First-principles data

Ni₆Cu₂C [Fm3̄m, No. 225] was studied in DFT (PBEsol), where its electronic density of states near the Fermi level (within about 0.2 eV) equals 1.042 states/eV per atom, its Hill shear modulus equals 75.98 GPa, its aggregate Young's modulus Y (VRH) equals 204.6 GPa, its elastic modulus C11 equals 296.1 GPa, its elastic modulus C12 equals 184.5 GPa and its elastic modulus C44 equals 93.47 GPa.

Within r2SCAN meta-GGA, ScAuF6 [R-3] is found to have an electronic density of states near the Fermi level (within about 0.2 eV) of 1.092 states/eV per atom.